DFT results

Q: What does r2SCAN shifted to the HSE06 gap give for WNa3O3N [Pmn2_1]?
A: The real part of the refractive index for E ∥ a at 589 nm is 1.72, the refractive index for 589 nm light polarised parallel to the b-axis is 1.72 and the n (E ∥ c, λ = 589 nm) is 1.90.

Task: estimate the DFT (r2SCAN) result for Ba2CaMoO6 [Fm-3m].
Answer: shear modulus G 68.5 GPa, Young modulus 173 GPa, lateral contraction ratio ν 0.27, crystallographic density Dx 5.70 g/cm3, bulk modulus 123 GPa and universal anisotropy index A^U 0.22

Q: What does r2SCAN+rVV10 give for Bi (bismuth) [Cmmm]?
A: The bulk elastic modulus is 40 GPa.
Experimentally, Bi (R-3m) has a bulk modulus of 31.3 GPa (293 K).

Q: What does DFT (r2SCAN) give for LiPdGaF6 [P-31c]?
A: The Pugh ratio (K/G) is 2.23, the longitudinal speed of sound is 5.32 km s⁻¹, the transverse speed of sound is 2.82 km s⁻¹, the Debye sound velocity vD is 3.15 km s⁻¹, the Debye temperature is 417 K and the minimum lattice contribution to the thermal conductivity is 1.2 W/m-K.

Task: estimate the DFT (r2SCAN) result for RbKFe4S6 [Amm2].
Answer: electron effective mass along the a axis 11 m₀, me*[010] 17 m₀ and conduction-band effective mass along c 18 m₀

Q: What does r2SCAN+rVV10 give for K4GeBr6 [P4/mnc]?
A: The 3p-projected electron count per K site in the occupied bands is 6.0, the DOS-weighted average of E − E_VBM over occupied K 3p states is -13.06 eV, the 4s-projected electron count per Ge site in the occupied bands is 1.9, the DOS-weighted average of E − E_VBM over occupied Ge 4s states is -6.22 eV, the 4p-projected electron count per Ge site in the occupied bands is 1.7 and the 4p-projected electron count per Br site in the occupied bands is 5.6.

Task: estimate the r2SCAN+rVV10 result for Li3NaCs2Sb2 [Pm].
Answer: electron band mass 0.27 m₀

Task: estimate the DFT (r2SCAN) result for Na2SrMg(PO4)2 [P21/c].
Answer: hole mass mh at 8 degrees from [101] 8.9 m₀, hole effective mass along b 11 m₀ and hole mass mh at 13 degrees from [10−1] 12 m₀

Q: What does r2SCAN + SOC give for Al2Ga2GeO8 [C2/m]?
A: The spin splitting of the valence band is 0.00 meV, the linear-in-k valence-band spin-splitting parameter is 0.00 eV Å, the CB spin splitting is 0.00 meV and the spin-splitting parameter α of the conduction band is 0.00 eV Å.

Task: estimate the hybrid DFT (HSE06) result for OsTiSrO6 [C2].
Answer: largest unsigned sphere-projected magnetic moment among osmium sites 0.85 Bohr magnetons

Task: estimate the r2SCAN+rVV10 result for Ce4SbTe3 [I4/mmm].
Answer: theoretical band-gap energy (incl. SOC) 0.00 eV

Q: What does hybrid DFT (HSE06) give for NpPdTlS3 [P2_1/m]?
A: The theoretical E_gap is 0.00 eV.

Q: What does DFT (r2SCAN) give for GaAu8 [Immm]?
A: The interband part of Im ε(ω) at a photon energy of 0.5 eV is 141, the interband part of Im ε(ω) at a photon energy of 0.75 eV is 47, the interband part of Im ε(ω) at a photon energy of 1 eV is 20, the interband part of Im ε(ω) at a photon energy of 1.25 eV is 11, the interband part of Im ε(ω) at a photon energy of 1.5 eV is 8.1 and the interband part of Im ε(ω) at a photon energy of 2 eV is 4.9.

Q: What does r2SCAN+rVV10 give for CuAu-type GaInAs2?
A: The 4s-projected electron count per As site in the occupied bands is 1.5, the DOS-weighted average of E − E_VBM over occupied As 4s states is -10.88 eV, the 4p-projected electron count per As site in the occupied bands is 3.7 and the DOS-weighted average of E − E_VBM over occupied As 4p states is -2.87 eV.

Q: What does DFT (r2SCAN) give for Ni15Mn4Ge [P4/mmm]?
A: The mean atomic volume is 11.2 Å^3/atom.

Q: What does DFT (r2SCAN) give for Ga2LiKBr8 [R-3]?
A: The r²SCAN energy gap without spin-orbit interaction is 4.09 eV.

Q: What does r2SCAN+U give for InNiSr3O6 [C2/c]?
A: The hole effective mass along c is 1.9 m₀, the mh* normal to the bc plane is 8.1 m₀ and the hole effective mass along b is 9.3 m₀.

Q: What does DFT (r2SCAN) give for Ga4Au3RhY2 [P-4m2]?
A: The DOS at EF is 0.43 per eV per atom.

Task: estimate the DFT (r2SCAN) result for Sn4Au3PdBa2 [P-4m2].
Answer: E_form -0.67 eV atom⁻¹

Task: estimate the DFT (r2SCAN) result for NaAuI4O12 [P1].
Answer: C44 21.9 GPa, C55 11.6 GPa, C66 10.0 GPa, C14 4.8 GPa, C15 -0.8 GPa and C16 0.3 GPa

Task: estimate the DFT (r2SCAN) result for Rb3CaAs2O6 [P-3m1].
Answer: ħω_p 0.81 eV, rms Fermi velocity ⟨v_F²⟩^(1/2) 1.08 ×10⁵ m/s, ρ0λ product 87.3 ×10⁻¹⁶ Ω m², ħω_p,min 0.79 eV, largest principal plasma frequency 0.86 eV and ρ0λ along the best axis 81.8 ×10⁻¹⁶ Ω m²

Q: What does DFT (r2SCAN) give for TcSc3Li3O8 [R-3m]?
A: The electron band mass is 2.30 m₀.

Q: What does DFT (r2SCAN) give for Ce2Zn5Sn [Cmcm]?
A: The unscreened Drude plasma frequency ħω_p is 2.37 eV, the lowest of the three principal unscreened plasma energies is 1.52 eV, the lowest plasmon energy is 13.07 eV, the plasmonic quality factor −ε1/ε2 at 633 nm is 0.09, the percentage of solar radiation absorbed by an opaque slab is 45 % and the visible light transmission (VLT) through a 10 nm film is 26 %.

Task: estimate the r2SCAN+rVV10 shifted to the HSE06 gap result for C18H18N4O8S2Zn [P-1].
Answer: photon energy at which the direct absorption coefficient reaches 1 μm⁻¹ 3.58 eV, theoretical onset energy in excess of the band gap Eg 0.06 eV, photon energy at which the direct absorption coefficient reaches 10 μm⁻¹ 3.63 eV, coefficient of direct absorption for 589 nm light 0.00 per μm and theoretical maximum power conversion efficiency of a 0.5 μm thick solar cell from direct absorption 0.9 %

Q: What does r2SCAN + SOC give for BiKP2S7 [P2_1/c]?
A: The spin splitting of the valence band is 0.00 meV, the linear-in-k valence-band spin-splitting parameter is 0.00 eV Å, the CB spin splitting is 0.00 meV and the spin-splitting parameter α of the conduction band is 0.00 eV Å.

Q: What does DFT (r2SCAN) give for Ga4Zn2Sr3 [P-6m2]?
A: The ρλ figure of merit along the worst transport axis is 184 ×10⁻¹⁶ Ω m².

Q: What does DFT (r2SCAN) give for NdTaO4 (neodymium tantalate) [P2/c]?
A: The electron band mass is 1.50 m₀.

Task: estimate the r2SCAN+rVV10 result for C7H6HgI2N2 [P2_1/c].
Answer: 1s-projected electron count per H site in the occupied bands 0.7, DOS-weighted average of E − E_VBM over occupied H 1s states -6.30 eV, 5p-projected electron count per I site in the occupied bands 5.5 and DOS-weighted average of E − E_VBM over occupied I 5p states -1.31 eV

Task: estimate the DFT (r2SCAN) result for Ba2Sn6Bi [P-3m1].
Answer: Re εr at 633 nm wavelength -8.1 and imaginary part of the relative permittivity at 633 nm 21

Q: What does r2SCAN + SOC give for C2H18MgN2O12S2 [P-1]?
A: The spin splitting of the valence band is 0.00 meV, the linear-in-k valence-band spin-splitting parameter is 0.00 eV Å, the CB spin splitting is 0.00 meV and the spin-splitting parameter α of the conduction band is 0.00 eV Å.

Q: What does DFT (r2SCAN) give for Zn12Au6Ba [R-3m]?
A: The DOS at EF is 0.27 per eV per atom.

Q: What does DFT (r2SCAN) give for Be3AuIr2 [P4/mmm]?
A: The abs. cross section per particle volume (small sphere in water, 400–700 nm) is 20 μm²/μm³ and the abs. cross section per particle volume (small sphere in water, 700–1350 nm) is 4.9 μm²/μm³.